DFT results

r²SCAN with HSE06 band edges gives Mg on Al's site in Sr3Al2P4 [C2/c] (remark: further charges may be stable) a transition level above valence band (0/-1) of 0.14 eV and a transition level below conduction band (0/-1) of 1.83 eV. r²SCAN with HSE06 band edges predicts that the Va_B defect in tetragonal AgBSe2 [#122] has a transition level above valence band (-1/-2) of 0.84 eV, a transition level below conduction band (-1/-2) of 1.78 eV, a transition level above valence band (-2/-3) of 0.90 eV and a transition level below conduction band (-2/-3) of 1.72 eV. r²SCAN+rVV10 with HSE06 band edges gives the H_i defect in monoclinic AgCdAlTe3 (silver cadmium aluminum telluride) [#8] (at the chemical potential limit most favorable to the defect) a formation energy with Fermi level at valence band top (charge +1) of 1.21 eV and a formation energy with Fermi level at valence band top (charge -1) of 2.06 eV. r²SCAN+rVV10 with HSE06 band edges predicts that Sb on Ga's site in Ga2AlSb3 [I-4m2] (in the growth that favours it most) has a formation energy with Fermi level in mid gap of 1.54 eV. DFT (r2SCAN) gives the (0 1 1) surface of monoclinic LaY7O12 (lanthanum yttrium oxide) [#15] (top layer 3 O, then 6 O, from the bulk band edges) an ionization potential of 5.97 eV. DFT (r2SCAN) predicts that the (1 0 -1) surface of monoclinic BaNbF7 (barium niobium fluoride) [#11] (top layer F, then 2 F) has a filled surface states above valence top of 0.42 eV and a tensile surface stress averaged over directions of 0.3 N/m. r²SCAN with HSE06 band edges predicts that interstitial H in SrBiO2Br [Cmcm] (in the growth that favours it most) has a formation energy with Fermi level in mid gap of 1.17 eV. r²SCAN+rVV10 predicts that hexagonal PuBr2F [#194] has an exfoliation energy of 12.6 meV/Å², an exfoliation energy of 46 meV/atom and a layer ionisation energy of 5.99 eV.